Simulation summary

According to HSE, Mg2Zn2S3Se (space group Pm) (+0.8% uniaxial strain along [010]) has a calculated Eg (direct) of 3.410 eV. According to WC, TiGa (space group Amm2, no. 38) (remark: doubtful: it includes the strain energy of another functional's geometry) has an E − E(P4/mmm) of 70.66 meV per atom. According to HSE, ScInAl2N4 (space group R-3m) has a calculated band gap Eg of 2.7 eV. According to rev-vdW-DF2, Ta5Co (space group P2/m) has an average DOS within approximately ±0.4 eV of the Fermi level of 0.849 states/eV per atom, a spin polarisation near the Fermi level of 0.88 % and a highest spin moment of any atom of 0.709 Bohr magnetons. At the BEEF-vdW level, KNaPb2Br6 (space group R3, no. 146) (+1.6% [1-100] uniaxial strain) shows an elastic strain energy of 0.432 meV per atom and a uniaxial stress σ (positive in tension) of 0.194 GPa. According to r2SCAN+rVV10, MnInNO (space group Pmc21) (on the lattice of MgInNO) has an average DOS within approximately ±0.2 eV of the Fermi level of 0.126 states/eV per atom, a spin polarisation near the Fermi level of 72.77 % and a highest spin moment of any atom of 4.078 Bohr magnetons. According to r²SCAN, Ti3In3Al2 (space group P-62m, no. 189) has a ΔEf of -0.3 eV/atom. At the mTASK level, WMoN2 (space group Amm2, no. 38) shows an average DOS within approximately ±0.2 eV of the Fermi level of 0.491 states/eV per atom. According to DSH, Ag3As11 (space group Cm) (+2% biaxial strain in the (001) plane, other dimensions held) has a calculated band gap Eg of 0.9 eV. At the r²SCAN level, Cu2Zn3O5 (space group R3m, no. 160) shows a volume of 12 Å3/atom. According to r²SCAN, MgZnS2 (space group R-3m) has a ΔEf of -1.0 eV/atom. According to r²SCAN, Zr2MoC2N (space group P-3m1, no. 164) has a mass per unit volume of 7.444 g/cm³, an average nearest-neighbor distance of 2.258 angstrom, a unit cell dimension a of 3.239 angstrom, a cell length c of 7.767 angstrom and a mean distance between the molybdenum site and the 6 closest atoms of 2.235 angstrom. At the GGA-PBEsol level, CsAlTe2 (space group C2, no. 5) (remark: without LO-TO splitting) shows a top zone-centre optical mode of 364 1/cm. According to GGA-PBEsol, Bi5SbWO12 (space group P1, no. 1) ((010) biaxial strain, ε = +1.5%) has a static dielectric constant of 48. According to MACE-MPA-0 (machine-learned potential), HfScAg8 (space group P4/m, no. 83) has a ΔEf of -0.1 eV/atom. At the r²SCAN level, NbSn2PtSe8 (space group P2/m) (on the lattice of NbSn2PtS8) shows a calculated band gap Eg of 0.0 eV. At the HSE06+D3 level, NBrCl (space group P-1, no. 2) shows a d_max from Cl to its first coordination shell of 2.372 angstrom. At the PBEsol+DMFT level, 3R-NbSe2 (space group R3m) (-1% biaxial strain in the (0001) plane) shows a maximum dynamically screened moment of a d shell in the paramagnetic state of 0.258 Bohr magnetons, a largest instantaneous d-shell magnetic moment of 1.711 Bohr magnetons and a ratio of the quasiparticle effective mass to the band mass of 1.185. At the HSE level, Sr2CN2F2 (space group P-3m1, no. 164) (-0.5% [1-100] uniaxial strain) (remark: without LO-TO splitting) shows a top zone-centre optical mode of 2153 1/cm. According to MACE-MPA-0 (machine-learned potential), TiCuZnIn (space group F-43m, no. 216) has an arithmetic mean of the Voigt and Reuss shear moduli of 33.18 GPa, a VRH Young's modulus of 88.86 GPa, a stiffness matrix element C11 of 103.8 GPa, a stiffness matrix element C12 of 86.01 GPa, a stiffness matrix element C44 of 73.36 GPa and a Hill-averaged Poisson ratio of 0.339. At the rVV10 level, PtTe5 (space group Cmmm) (at 3 GPa) shows a calculated band gap Eg of 0.0 eV. At the HSE level, NaBi2TaO6 (space group R3, no. 146) ((10-10) biaxial strain, ε = +1.5%) shows a calculated Eg (direct) of 4.347 eV. Measurements on unstrained SiO2 (quartz, P3121) find a band gap of 9.0 eV (approximate). At the r2SCAN+rVV10 level, SiO2 (space group C2, no. 5) ((010) biaxial strain, ε = -1.6%) shows a calculated band gap Eg of 6.3 eV. At the GGA-PBEsol level, Rb2OsO2F4 (space group C2/m, no. 12) shows a ΔEf of -2.1 eV/atom. According to MACE-MPA-0 (machine-learned potential), BaZrPt (space group P4/nmm, no. 129) has a B0 of 38 GPa. According to r²SCAN, Mg2SeTe (space group R-3m, no. 166) has a volume of 23 Å3/atom. According to HISS, Ti4RuIrSi4 (space group C2/m, no. 12) has a volume of 14 Å3/atom. At the r2SCAN+rVV10 level, Pb4GeTe5 (space group I4/mmm) (remark: doubtful: it includes the strain energy of another functional's geometry) shows a ΔEf of -0.4 eV/atom. According to PET-OMat-S (machine-learned potential), LaNiZnGe (space group R3m, no. 160) has a stiffness matrix element C44 of 31.12 GPa, a Hill-averaged Poisson ratio of 0.326, a polycrystalline longitudinal elastic wave velocity vl of 4.158 km s⁻¹, a shear sound speed (polycrystalline) of 2.114 km s⁻¹ and a Debye temperature from elastic constants of 260.2 K. At the vdW-DF2 level, rock-salt CsF (space group Fm-3m, no. 225) ((001) biaxial strain, ε = +1.5%) shows an average electron effective mass of 0.41 mₑ. At the GGA-PBEsol level, LaIrCuZn (space group R3m, no. 160) (remark: without LO-TO splitting) shows a top zone-centre optical mode of 235 1/cm. According to r²SCAN, TiNbMoRu (space group F-43m, no. 216) has a volume of 16 Å3/atom.